Calculated properties

At the r2SCAN+U level, Fe5Ge3O12 (P1) shows a density of 5.66 g/cm³ and an energy above competing phases of 32 meV/atom.
According to r2SCAN+U+rVV10, NiMn2VO6 (P1) has a density of 5.30 g/cm³ and an energy above competing phases of 50 meV/atom.
According to rev-vdW-DF2, HgGaCl4 (P-1) has a density of 4.17 g/cm³ and an energy above competing phases of -21 meV/atom.
At the DFT (PBE) level, TmNiBe2 (Cmcm) shows a density of 7.22 g/cm³, an energy above competing phases of 88 meV/atom and a states at Fermi level of 0.58 per eV per atom.
According to DFT (r2SCAN), Y2HgO2Cl4 (P2_1) has a density of 4.41 g/cm³, an energy above competing phases of 33 meV/atom and a cohesive energy of 4.70 eV/atom.
At the DFT (r2SCAN) level, LiU3O8 (Amm2) shows a density of 8.22 g/cm³, an energy above competing phases of 0 meV/atom and a cohesive energy of 6.78 eV/atom.
At the DFT (r2SCAN) level, MnCr2SeS3 (Cm) shows a density of 4.25 g/cm³, an energy above competing phases of 50 meV/atom and a cohesive energy of 4.09 eV/atom.
According to rev-vdW-DF2, SbI (C2/m) has a density of 5.41 g/cm³ and an energy above competing phases of 30 meV/atom.
At the r2SCAN+D4 level, ordered PBr3.5Cl5.5 (P1) shows a density of 2.60 g/cm³.
At the DFT (r2SCAN) level, MgCr2HfN4 (P2/m) shows a density of 7.64 g/cm³, an energy above competing phases of 7 meV/atom and a cohesive energy of 5.54 eV/atom.
At the DFT (PBE) level, Na2S2O6 (P2_1/c) shows a density of 2.49 g/cm³, an energy above competing phases of 29 meV/atom and a cohesive energy of 4.27 eV/atom.
According to DFT (r2SCAN), RhF6 (R-3) has a density of 3.70 g/cm³, an energy above competing phases of -105 meV/atom and a cohesive energy of 2.96 eV/atom. In the lab, RhF6 (cubic, Im-3m) shows a density of 3.1 g/cm³ (298 K).
According to DFT (r2SCAN), ZrFe3CoP2 (R3m) has a density of 6.93 g/cm³, a cohesive energy of 5.06 eV/atom and a states at Fermi level of 0.31 per eV per atom.
According to r2SCAN+rVV10, Rb2CuTaS4 (F222) has a density of 4.12 g/cm³, an energy above competing phases of -10 meV/atom and a cohesive energy of 4.57 eV/atom.
At the r2SCAN+rVV10 level, LaAc2O4Br (P4/mmm) shows a density of 7.33 g/cm³ and a cohesive energy of 6.61 eV/atom.
According to r2SCAN+U, FeMoO(PO4) (C2/c) has a density of 4.54 g/cm³ and an energy above competing phases of 8 meV/atom.
At the DFT (r2SCAN) level, KPb2ReO6 (P21/m) shows a density of 5.92 g/cm³ and a cohesive energy of 4.77 eV/atom.
According to DFT (PBE), Cu3TeS4 (P-43m) has a density of 4.55 g/cm³, an energy above competing phases of 52 meV/atom, a cohesive energy of 3.25 eV/atom and a states at Fermi level of 0.54 per eV per atom.
At the DFT (r2SCAN) level, PrHg4Cd2 (I4/mmm) shows a density of 11.76 g/cm³ and a states at Fermi level of 0.457 per eV per atom.
According to DFT (r2SCAN), cubic CoSe2 (Pa-3) has a density of 7.07 g/cm³, an energy above competing phases of 10 meV/atom, a cohesive energy of 3.59 eV/atom and a states at Fermi level of 0.26 per eV per atom. As measured, it has a density of 7.12 g/cm³ (trogtalite, calculated from X-ray cell).
According to DFT (r2SCAN), LiZn4N3 (Cm) has a density of 5.87 g/cm³, an energy above competing phases of 33 meV/atom, a cohesive energy of 2.86 eV/atom and a states at Fermi level of 0.00 per eV per atom.
According to DFT (r2SCAN), BaCu2As2 (I4/mmm) has a density of 6.61 g/cm³, an energy above competing phases of 8 meV/atom, a cohesive energy of 3.73 eV/atom and a states at Fermi level of 0.48 per eV per atom.
According to DFT (r2SCAN), Bi2TeO6 (Cmce) has a density of 8.82 g/cm³, an energy above competing phases of 8 meV/atom and a cohesive energy of 3.91 eV/atom.
According to DFT (r2SCAN), MnOs(CN)2 (R-3m) has a density of 7.29 g/cm³, an energy above competing phases of 403 meV/atom, a cohesive energy of 5.83 eV/atom and a states at Fermi level of 0.33 per eV per atom.